DFT results

Formula  Space group  System  Theory  Remark  Static permittivity  experiment
anatase (titanium(IV) oxide)  -  -0.75% uniaxial strain along [100]  r²SCAN  -  44.3  unstrained TiO2 (anatase, I41/amd): static permittivity 31
cubic monocalcium silicate perovskite  -  +1% uniaxial strain along [001]  DFT-LDA  -  21.1  unstrained CaSiO3 (wollastonite, P-1): static permittivity 6 (at 10 kHz)
Na2CdZrO4  I-4  -  GGA-PBEsol  -  6.7  -
RbMgCl3  Pm-3m  +1% biaxial strain in the (110) plane  GGA-PBEsol  -  10.0  -
BaCaCdSe3  Cmcm  -  r²SCAN  -  13.5  -
ordered Cs0.5Rb0.5CaSb  P4mm  -  GGA-PBEsol  -  11.7  -
BeGeN2  I-42d  -  GGA-PBEsol  -  9.5  -
NaLiH4O2BrI  Pm  at 2 GPa  DFT-LDA  -  8.0  -
SrMg5Sb4  P-3m1  -  GGA-PBEsol  doubtful  21.8  -
RbLi2YCl6  R-3  -  GGA-PBEsol  -  7.2  -
BaMg2SeS2  Immm  +1.5% uniaxial strain along [001]  r²SCAN  -  14.3  -
YInGe2O7  C2  -1% biaxial strain in the (001) plane  r²SCAN  -  10.8  -
Y2ScAg3O6  C2/m  -  r²SCAN  -  10.8  -
wurtz-stannite ZnCu2SiS4  -  -  r2SCAN+D3(BJ)  -  8.7  -
BaSr3Mg2As4  Cm  +1.5% uniaxial strain along [001], other dimensions held  r²SCAN  -  15.0  -
ordered LiBa0.5Ca0.5As  P-3m1  -  DFT-LDA  doubtful  25.8  -
BaMgTe2  Cm  -  r²SCAN  -  15.8  -
KNa4CuO2Se  P4/mmm  -  GGA-PBEsol  -  8.2  -
RbKCaH4  I4mm  -  r2SCAN+D3(BJ)  -  10.1  -
La6N2O2Se3S  Cm  -  r²SCAN  -  19.1  -
Mg2GaBiO6  R3  -4.5% biaxial strain in the (10-10) plane  GGA-PBEsol  -  13.2  -
orthorhombic ZnSiN2  Pna21  +1% biaxial strain in the (001) plane, other dimensions held  r²SCAN  -  9.7  -
Na3Li3TePo2  Imm2  +2.25% uniaxial strain along [001]  GGA-PBEsol  -  9.4  -
RbLiZnS2  C2/c  +4.5% biaxial strain in the (100) plane, other dimensions held  r²SCAN  -  11.2  -